{"formula": "additional H atom in a-Ti42C17N41", "case": "mean of the supercells, without zero-point correction", "xc": "RPBE on rescaled r2SCAN geometries", "remark": "not checked against measurements; a learned potential made the glass", "solution energy Es per dissolved atom at the energetically preferred site, from H2 gas [eV]": -0.32}
{"formula": "additional O atom in a-Ir45Ta55", "case": "single-cell result, most stable binding site, local environment Ta 2.10, 2.12, 2.16, 2.23, 2.50 Å, without zero-point energy", "xc": "DFT-r2SCAN", "remark": "not checked against measurements; the glass itself settled at a site, which makes this unsure; a most stable site has a host atom moved to another place, and a lower one may have been missed; a learned potential made the glass", "lowest site solution energy per atom referenced to gaseous O2 in its triplet state [eV]": -4.25}
{"formula": "an extra S atom in amorphous Ta4N5", "case": "in one cell, at the most stable site, with nearby atoms Ta 2.44, Ta 2.51, Ta 2.59, Ta 2.69, N 2.78, Ta 3.07 Å away, without zero-point energy", "xc": "DFT-r2SCAN", "remark": "not checked against measurements; a site's energy may be too low, if the glass itself settled; a most stable site has a host atom moved to another place, and a lower one may have been missed; a learned potential made the glass", "lowest site solution energy per atom referenced to gaseous S2 in its triplet state [eV]": -2.09}
{"formula": "an extra C atom in amorphous TiN", "case": "mean over cells, without zero-point energy", "xc": "RPBE on rescaled r2SCAN geometries", "remark": "not checked against measurements; a site's energy may be too low, if the glass itself settled; a most stable site has a host atom moved to another place, and a lower one may have been missed; a learned potential made the glass", "ΔE_sol per atom at the most stable site, referenced to diamond [eV]": -0.47}